Calculated properties

| crystal | case | method | remark | oxygen K-edge photoabsorption cross section at peak 1 of 2 [Mb] | O K-edge XAS intensity at the top of peak 2 of 2 (as a cross section) [Mb] |
|---|---|---|---|---|---|
| glassy InGaZnO₄ | O atom (neighbours Ga at 1.80 Å (which has 4 O), Zn at 1.86 Å (4 O), Zn at 1.94 Å (4 O); 2.52 Å from the defect) at an O vacancy (charge +2; the missing O was bonded to 1 In, 1 Ga and 1 Zn; nearest metals In at 1.7 Å, Zn at 2.1 Å, Zn at 3.0 Å, Ga at 3.1 Å and Ga at 3.4 Å), 1 eV broadening, energy scale calibrated to ZnO's measured peak | r2SCAN with half a core hole | not checked against measurements; a learned potential made the glass; includes a lasting rearrangement of the glass | 1.51 | 0.63 |